ordered Si$_{0.75}$Ge$_{0.25}$O$_2$ (space group Cmmm) / PBE (remark: doubtful: it includes the strain energy of another functional's geometry) / enthalpy of formation -2.27 eV atom⁻¹
ordered Si$_{0.5}$Ge$_{0.5}$O$_2$ (space group P1), at 4 GPa / r2SCAN / electron effective mass m* 0.54 m_0
Sr2MnOF6 (space group Cc) / PBE+U / largest on-site spin moment 2.990 Bohr magnetons
FeCo$_2$NiB$_2$ (space group Cm) / r2SCAN / magnetization M 0.89 μB per atom